First-principles data

Crystal	Case	Functional	Remark	Result
bare (010) face of beta-Ga2O3	surface Ga atom (bonded to 5 O; 1.7 Å below the adsorbate-free surface's top heavy atom) beside reacted GaEt3 (split into C4H10Ga (on O) and C2H5 (on Ga)), coverage = 0.73/nm2	HSE06 ΔSCF on r2SCAN+rVV10 geometries	its lab check passed, but had no case like this; the surface is metastable, as it has a lower form; other products may be lower	Ga 2p3/2 core-level shift with respect to the substrate line 0.41 eV
OH- and NH-covered beta-phase Si3N4(0001) (6.0 and 6.0 per nm², respectively)	Ga atom (bonded to 3 C, and to O of the surface) of intact adsorbed GaMe3, coverage = 0.67/nm2	r2SCAN ΔSCF on r2SCAN+rVV10 geometries	not checked against measurements; the surface is metastable, as it has a lower form	Ga 2p3/2 core-level shift (CLS) from gallium coordinated to 3 C in an isolated GaMe3 molecule -1.17 eV; Ga 2p3/2 ΔE_i, initial-state part, relative to Ga bonded to 3 C in gaseous TMGa -0.19 eV; final-state relaxation contribution to the Ga 2p3/2 XPS shift relative to Ga bonded to 3 C in the gas-phase GaMe3 molecule -0.98 eV